| compound | symmetry | system | method | remark | result |
|---|---|---|---|---|---|
| CTe₂ | P6₃/mmc, #194 | - | MS-PBEl | - | density of electronic states g(E) within roughly 0.2 eV on either side of the Fermi level 0.502 states/eV per atom |
| Sn5Pb4Si | Cm | - | PBEsol | - | density of electronic states g(E) within roughly 0.2 eV on either side of the Fermi level 0.162 states/eV per atom |
| As₂CdGe₂P₂Zn | C2, #5 | +1.5% shear, axes [010] and [100] | HSE06 | - | conduction-band effective mass 0.08 m0 |
| Hf₂TaW₆ | C2/m, #12 | using the Ti₂TaW₆ cell parameters | r2SCAN | - | density of electronic states g(E) within roughly 0.2 eV on either side of the Fermi level 0.677 states/eV per atom |
| F₆K₂Ru | P3̄m1, #164 | - | HSEsol | - | maximum site-projected spin moment 1.645 Bohr magnetons |
| AuCd₄ | I4/m, #87 | - | LDA | - | density of electronic states g(E) within roughly 0.2 eV on either side of the Fermi level 0.369 states/eV per atom |
| CoIrRuTi | F4̄3m, #216 | - | LDA | doubtful | V/N 13 Å³ per atom |
| C₆H₆N₄O₂ | P1̄, #2 | (100)-plane biaxial strain: -2% | rVV10 | doubtful | hole effective mass (harmonic mean over directions) 4.050 m0 |
| C10H10Cl2HgN6O2 | P-1 | - | r2SCAN+D3(BJ) | without LO-TO splitting | highest Γ-point phonon frequency 3578 cm^-1 |
| Pd9AgBi2 | P4/mmm | at 4 GPa | HSE06 | - | theoretical Eg 0.0 eV |
| Mo₂N₄Na₈O₃S | P1, #1 | under 7.5 GPa pressure | sX-LDA | - | theoretical Eg 3.2 eV |
| Ag₂Nb | P6/mmm, #191 | - | LDA | - | V/N 16 Å³ per atom |